Simulation summary

| formula | functional | breaking Mo-F bond distance at the TS [Å] | fluorine-aluminum distance in the activated complex (bond being formed) [Å] | ν‡ (magnitude of the imaginary frequency, fixed slab) [1/cm] | net Bader charge on the adsorbate in the activated complex [e] | ΔZPE‡ (forward) [eV] |
|---|---|---|---|---|---|---|
| the reaction MoO2F2* + Al* → MoO2F* + AlF* on Mo(110) | rev-vdW-DF2 | 1.95 | 2.73 | 94 | -1.52 | 0.00 |